[SevenNet-l3i5 (machine-learned potential)] Mg12PdIn3 (P4/mmm, no. 123), neutral interstitial boron atom (B_i), 32-atom cell, from the pure elements: defect formation energy = 0.81 eV
[HSE06 hybrid DFT] K2ZrTaO6 (Fm-3m, no. 225), neutral zirconium monovacancy (VZr), 40-atom cell, from the pure elements (remark: doubtful: it includes the strain energy of another functional's geometry): defect formation energy = 21.59 eV
[HSE06 hybrid DFT] ScAl5N6 (P31m, no. 157), neutral interstitial oxygen atom (O_i), 36-atom cell, from the pure elements: defect formation energy = 1.01 eV
[HSE06 hybrid DFT] ordered In0.5Al0.5Sb (P-4m2, no. 115), neutral antimony monovacancy (VSb) (next to 4 Al), 32-atom cell, from the pure elements (remark: doubtful: it includes the strain energy of another functional's geometry): defect formation energy = 4.17 eV